{"compound": "CSbTi2", "space_group": "No. 166", "system": "(11-20)-oriented surface, slab thickness = 4.8 Å", "method": "r²SCAN", "mean distance to the nearest neighbour [Å]": 2.303, "distance between the film's outermost nuclei [Å]": 3.975, "shortest distance between two atoms [Å]": 2.071}
{"compound": "N2SbU2", "space_group": "No. 164", "system": "(11-20)-oriented surface, slab thickness = 5.7 Å", "method": "GGA-PBEsol", "mean distance to the nearest neighbour [Å]": 2.344, "distance between the film's outermost nuclei [Å]": 4.176, "shortest distance between two atoms [Å]": 2.129}
{"compound": "Mg6Pt2Ag", "space_group": "P-3m1", "system": "(10-11) surface, 7.2 Å film", "method": "r²SCAN", "mean distance to the nearest neighbour [Å]": 2.645, "distance between the film's outermost nuclei [Å]": 7.035, "shortest distance between two atoms [Å]": 2.555}
{"compound": "In3P2As", "space_group": "P63mc", "system": "(10-10) surface, 3.6 Å film", "method": "r²SCAN", "mean distance to the nearest neighbour [Å]": 2.510, "distance between the film's outermost nuclei [Å]": 2.360, "shortest distance between two atoms [Å]": 2.489}
{"compound": "Ag2InMg2", "system": "(100)-cut slab, ~8 Å thick, indexed on the ordered crystal's axes, outermost Ag replaced by Cu", "method": "GGA-PBEsol", "mean distance to the nearest neighbour [Å]": 2.673, "height between the outermost atoms [Å]": 6.209, "distance from a replaced site to the nearest atom of the rest of the film [Å]": 2.646}
{"compound": "Li2N2U", "space_group": "No. 164", "system": "(11-20)-oriented surface, slab thickness = 5.2 Å", "method": "GGA-PBEsol", "mean distance to the nearest neighbour [Å]": 1.991, "distance between the film's outermost nuclei [Å]": 5.140, "shortest distance between two atoms [Å]": 1.905}
{"compound": "BiCa", "system": "(10-10)-cut slab, approximately 13 Å thick, with Mg on the outermost Ca sites", "method": "GGA-PBEsol", "mean distance to the nearest neighbour [Å]": 3.108, "height between the outermost atoms [Å]": 8.945, "distance from a replaced site to the nearest atom of the rest of the film [Å]": 2.969}
{"compound": "CuO2Br", "system": "(11-20) film, about 9 Å thick (on the ordered crystal's own axes), with Ni for the outermost Cu", "method": "GGA-PBEsol", "mean distance to the nearest neighbour [Å]": 1.932, "height between the outermost atoms [Å]": 8.100, "distance from a replaced site to the nearest atom of the rest of the film [Å]": 1.807}
{"compound": "Al2Ba2Zn", "space_group": "No. 71", "system": "(010)-oriented surface, slab thickness = 10.3 Å", "method": "GGA-PBEsol", "mean distance to the nearest neighbour [Å]": 2.902, "distance between the film's outermost nuclei [Å]": 9.151, "shortest distance between two atoms [Å]": 2.533}
{"compound": "La4HfAs5", "space_group": "I4", "system": "(100) surface, 4.7 Å film", "method": "GGA-PBEsol", "mean distance to the nearest neighbour [Å]": 2.787, "distance between the film's outermost nuclei [Å]": 4.251, "shortest distance between two atoms [Å]": 2.546}
{"compound": "BiMnO4", "space_group": "No. 65", "system": "(010)-oriented surface, slab thickness = 13.5 Å", "method": "r²SCAN", "mean distance to the nearest neighbour [Å]": 1.956, "distance between the film's outermost nuclei [Å]": 11.91, "shortest distance between two atoms [Å]": 1.846}
{"compound": "Ga2LaSc", "space_group": "No. 225", "system": "(110)-oriented surface, slab thickness = 12.5 Å", "method": "r²SCAN", "mean distance to the nearest neighbour [Å]": 3.009, "distance between the film's outermost nuclei [Å]": 10.54, "shortest distance between two atoms [Å]": 2.930}
{"compound": "TiVWMn", "space_group": "F-43m", "system": "(110) surface, 4.2 Å film", "method": "r²SCAN", "mean distance to the nearest neighbour [Å]": 2.413, "distance between the film's outermost nuclei [Å]": 2.339, "shortest distance between two atoms [Å]": 2.363}
{"compound": "Sn4Bi2P", "space_group": "R-3m", "system": "(10-11) surface, 11.0 Å film", "method": "r²SCAN", "mean distance to the nearest neighbour [Å]": 2.878, "distance between the film's outermost nuclei [Å]": 10.78, "shortest distance between two atoms [Å]": 2.606}
{"compound": "Al3IrLa", "system": "(100)-cut slab, approximately 9 Å thick, with Ge on the outermost Al sites", "method": "GGA-PBEsol", "mean distance to the nearest neighbour [Å]": 2.590, "height between the outermost atoms [Å]": 6.667, "distance from a replaced site to the nearest atom of the rest of the film [Å]": 2.457}
{"compound": "BaMg", "system": "(101)-cut slab, approximately 12 Å thick, with Sr on the outermost Ba sites", "method": "GGA-PBEsol", "mean distance to the nearest neighbour [Å]": 3.498, "height between the outermost atoms [Å]": 8.973, "distance from a replaced site to the nearest atom of the rest of the film [Å]": 3.476}
{"compound": "InRh5Ta4", "space_group": "No. 123", "system": "(110)-oriented surface, slab thickness = 4.1 Å", "method": "r²SCAN", "mean distance to the nearest neighbour [Å]": 2.630, "distance between the film's outermost nuclei [Å]": 2.293, "shortest distance between two atoms [Å]": 2.539}
{"compound": "InSe3Y4", "space_group": "No. 139", "system": "(100)-oriented surface, slab thickness = 8.7 Å", "method": "r²SCAN", "mean distance to the nearest neighbour [Å]": 2.872, "distance between the film's outermost nuclei [Å]": 6.349, "shortest distance between two atoms [Å]": 2.766}
{"compound": "ordered HfTa0.5Nb0.5Ge", "space_group": "No. 71", "system": "(001)-oriented surface, slab thickness = 22.0 Å", "method": "r²SCAN", "mean distance to the nearest neighbour [Å]": 2.746, "distance between the film's outermost nuclei [Å]": 19.38, "shortest distance between two atoms [Å]": 2.724}
{"compound": "Ca5Ga", "space_group": "No. 123", "system": "(110)-oriented surface, slab thickness = 5.3 Å", "method": "r²SCAN", "mean distance to the nearest neighbour [Å]": 3.417, "distance between the film's outermost nuclei [Å]": 2.662, "shortest distance between two atoms [Å]": 3.062}
{"compound": "MgPtIn", "space_group": "F-43m", "system": "(110) surface, 6.7 Å film", "method": "r²SCAN", "mean distance to the nearest neighbour [Å]": 2.673, "distance between the film's outermost nuclei [Å]": 4.358, "shortest distance between two atoms [Å]": 2.647}
{"compound": "Ru3ScSn2", "space_group": "No. 164", "system": "(10-10)-oriented surface, slab thickness = 3.9 Å", "method": "r²SCAN", "mean distance to the nearest neighbour [Å]": 2.491, "distance between the film's outermost nuclei [Å]": 4.424, "shortest distance between two atoms [Å]": 2.296}
{"compound": "Pt8V", "space_group": "No. 139", "system": "(110)-oriented surface, slab thickness = 11.7 Å", "method": "r²SCAN", "mean distance to the nearest neighbour [Å]": 2.654, "distance between the film's outermost nuclei [Å]": 9.684, "shortest distance between two atoms [Å]": 2.596}
{"compound": "AsCuTe3", "space_group": "No. 36", "system": "(010)-oriented surface, slab thickness = 9.3 Å", "method": "r²SCAN", "mean distance to the nearest neighbour [Å]": 2.564, "distance between the film's outermost nuclei [Å]": 8.309, "shortest distance between two atoms [Å]": 2.545}
{"compound": "SrNiSi3", "space_group": "I4mm", "system": "(100) surface, 10.4 Å film", "method": "r²SCAN", "mean distance to the nearest neighbour [Å]": 2.465, "distance between the film's outermost nuclei [Å]": 8.569, "shortest distance between two atoms [Å]": 2.216}
{"compound": "AgHfSc", "space_group": "No. 62", "system": "(001)-oriented surface, slab thickness = 12.0 Å", "method": "r²SCAN", "mean distance to the nearest neighbour [Å]": 2.945, "distance between the film's outermost nuclei [Å]": 10.01, "shortest distance between two atoms [Å]": 2.915}
{"compound": "Co3O6Rb", "space_group": "No. 12", "system": "(010)-oriented surface, slab thickness = 8.4 Å", "method": "GGA-PBEsol", "mean distance to the nearest neighbour [Å]": 1.909, "distance between the film's outermost nuclei [Å]": 6.880, "shortest distance between two atoms [Å]": 1.729}
{"compound": "Rh2Zr", "system": "(100)-cut slab, approximately 11 Å thick, with Pt on the outermost Rh sites", "method": "GGA-PBEsol", "mean distance to the nearest neighbour [Å]": 2.651, "height between the outermost atoms [Å]": 9.832, "distance from a replaced site to the nearest atom of the rest of the film [Å]": 2.668}
{"compound": "BrDyS", "space_group": "No. 59", "system": "2D slab, number of layers: 1", "method": "rVV10", "mean distance to the nearest neighbour [Å]": 2.772, "height between the outermost atoms [Å]": 6.302, "lattice constant a [Å]": 4.068, "lattice constant b [Å]": 5.394}
{"compound": "C6TiZr5", "space_group": "No. 12", "system": "(100)-oriented surface, slab thickness = 20.8 Å", "method": "r²SCAN", "mean distance to the nearest neighbour [Å]": 2.270, "distance between the film's outermost nuclei [Å]": 18.57, "shortest distance between two atoms [Å]": 2.209}
{"compound": "Al3Ti4", "space_group": "No. 176", "system": "(0001)-oriented surface, slab thickness = 6.7 Å", "method": "r²SCAN", "mean distance to the nearest neighbour [Å]": 2.739, "distance between the film's outermost nuclei [Å]": 4.595, "shortest distance between two atoms [Å]": 2.666}
{"compound": "ordered Mg0.25Cd0.25Zn0.5Se", "space_group": "No. 8", "system": "(010)-oriented surface, slab thickness = 10.3 Å", "method": "HSE", "mean distance to the nearest neighbour [Å]": 2.472, "distance between the film's outermost nuclei [Å]": 8.745, "shortest distance between two atoms [Å]": 2.389}